Computed values

ScInZnSe3 [Cmcm] by DFT (PBEsol) → hole conductivity effective mass (directional harmonic mean) 1.219 mₑ, G_VRH 15.32 GPa, E_Hill 39.91 GPa, Poisson's ratio from the Hill-averaged bulk and shear moduli 0.303, polycrystalline longitudinal sound velocity 3.146 km/s
Ca6Cl6OS2 [P-31m] by PBEsol+D3 → hole conductivity effective mass (directional harmonic mean) 0.940 mₑ, G_VRH 17.90 GPa, E_Hill 45.90 GPa, highest zone-center phonon frequency of the computed cell 321.8 cm^-1, formation energy referenced to the P-3m1 phases of Ca2SCl2 and Ca2OCl2 35.37 meV atom⁻¹, Poisson's ratio from the Hill-averaged bulk and shear moduli 0.282
Ag2CaS2 [P-3m1] by DFT-LDA → hole conductivity effective mass (directional harmonic mean) 0.333 mₑ, G_VRH 32.08 GPa, E_Hill 84.63 GPa, stiffness matrix element C11 124.1 GPa, stiffness matrix element C12 61.07 GPa
Cl2HfS2 [C2/m] by DFT-LDA → hole conductivity effective mass (directional harmonic mean) 2.071 mₑ
Au2S4SnSr [I222] by DFT-LDA → hole conductivity effective mass (directional harmonic mean) 0.666 mₑ
NaLiCuAs [Ama2] by DFT (PBEsol) (remark: doubtful: the gap is so narrow that the bands may be inverted) → hole conductivity effective mass (directional harmonic mean) 0.395 mₑ
Ga6O18Sc5Y [P3] by DFT (PBEsol) → hole conductivity effective mass (directional harmonic mean) 2.296 mₑ, formation energy referenced to the P63cm phases of YGaO3 and ScGaO3 2.195 meV atom⁻¹
LiO2Sb [P4/nmm] by r2SCAN meta-GGA → hole conductivity effective mass (directional harmonic mean) 0.566 mₑ